First-principles data

## BPSe<sub>4</sub> (I-4, No. 82)
PET-OMat-S (machine-learned potential) results
bulk modulus: 26 GPa

## GaInAg<sub>2</sub>Ca<sub>4</sub> (R-3m, No. 166), (11-20) facet, 13.0 Å film
DFT-PBEsol results
work function: 3.21 eV

## Nb<sub>5</sub>TaC<sub>3</sub>Se<sub>6</sub> (Cm, No. 8)
HSE06+D3(BJ) results
density of states within about 0.4 eV of the Fermi level: 0.186 states/eV per atom
energy of mixing from Nb2CSe2 and Ta2CSe2 in the R-3m structure: -1.909 meV/atom

## Rh<sub>5</sub>V, film with its surfaces parallel to the (010) planes, about 11 Å thick, with Pd for the outermost Rh
optB88-vdW results
calculated band gap: 0.00 eV

## Na<sub>2</sub>FrAsS<sub>4</sub> (I-42m, No. 121)
r2SCAN+D3(BJ) results
hole mass (harmonic mean over directions): 1.329 m_e

## BiTlLiCs (R3m, No. 160), neutral Bi<sub>i</sub> defect, 32-atom cell
DFT-HSE06 results
calculated widest gap near the Fermi level: 0.404 eV
calculated gap between filled and empty levels: 0.000 eV

## CuRuYLa, film with its surfaces parallel to the (110) planes, about 7 Å thick
vdW-DF results
density of states within about 0.2 eV of the Fermi level: 0.711 states/eV per atom

## Ni<sub>2</sub>Pd<sub>2</sub>CoFe<sub>5</sub> (P4/mmm, No. 123)
MACE-MPA-0 (machine-learned potential) results
shear modulus (Hill average): 63.90 GPa
Young's modulus (Hill average): 169.2 GPa
elastic constant C11: 258.7 GPa
elastic constant C12: 64.49 GPa
elastic constant C13: 148.4 GPa
elastic constant C33: 211.5 GPa

## Al<sub>5</sub>NiPt<sub>2</sub>Ru<sub>2</sub> (P4/mmm, No. 123), (110) facet, 4.3 Å film
MACE-MPA-0 (machine-learned potential) results
surface energy: 1.68 J/m2

## Ni<sub>8</sub>Ta<sub>5</sub> (R-3m, No. 166), (10-11) facet, 4.1 Å film
r2SCAN+rVV10 results
density of states within about 0.2 eV of the Fermi level: 1.155 states/eV per atom

## GaInAg<sub>2</sub>GeO<sub>6</sub> (C2, No. 5)
WC results
mean electron effective mass: 0.38 m_e

## CuLa<sub>3</sub>SiSe<sub>7</sub> (P6<sub>3</sub>, No. 173), As<sub>Se</sub> defect (site 2 of 3), 1 in 14
AM05 results
remark: doubtful: it includes the strain energy of another functional's geometry
substitution energy: 2.19 eV

## PdNiPt<sub>2</sub>Hf<sub>4</sub>Ge<sub>4</sub> (Cm, No. 8)
DFT-PBEsol results
hole mass (harmonic mean over directions): 0.453 m_e
energy of mixing from Hf2PtNiGe2 and Hf2PtPdGe2 in the R3m structure: 1.677 meV/atom

## Zr<sub>2</sub>MgAs<sub>2</sub> (P4/mbm, No. 127), (101) facet, 12.8 Å film
DFT (LDA) results
work function: 3.99 eV

## InGa4PSb4 (R3m), (11-20) surface, 4.3 Å film
r2SCAN+SOC results
electron affinity: 3.78 eV

## Hg<sub>3</sub>As<sub>2</sub>Cl<sub>2</sub> (P-1, No. 2), Se<sub>Cl</sub> defect, 1 in 10
r2SCAN+D3(BJ) results
remark: doubtful
substitution energy: 1.37 eV

## Al<sub>6</sub>Rh<sub>2</sub>CoRu<sub>3</sub> (Cmmm, No. 65), Ni<sub>Co</sub> defect, 1 in 4
SOGGA results
density of states within about 0.4 eV of the Fermi level: 0.486 states/eV per atom

## Cu<sub>2</sub>Ca<sub>2</sub>AsSb (P-6m2, No. 187)
DFT-PBEsol results
formation energy: -0.73 eV/atom

## Zn<sub>2</sub>HgCdTe<sub>4</sub> (Pm, No. 6)
GAM results
calculated band gap: 0.16 eV

## GaHf<sub>2</sub>C (R3m, No. 160), Ge<sub>Ga</sub> defect, 1 in 7
BEEF-vdW results
density of states within about 0.4 eV of the Fermi level: 0.339 states/eV per atom

## Cd<sub>3</sub>S<sub>2</sub>Te (P3m1, No. 156), (11-20) facet, 6.4 Å film
DFT-HSE06 results
calculated smallest direct gap: 2.409 eV

## Cu<sub>8</sub>Co (I4/mmm, No. 139), (001) facet, 5.3 Å film
DFT-PBEsol results
work function: 4.78 eV

## SrPF (Cmcm, No. 63)
r2SCAN+D3(BJ) results
density of states within about 0.4 eV of the Fermi level: 0.140 states/eV per atom

## Cu<sub>4</sub>AgPt<sub>2</sub> (R3m, No. 160), (11-20) facet, 6.7 Å film
BEEF-vdW results
remark: doubtful: it includes the strain energy of another functional's geometry
surface energy: 1.49 J/m2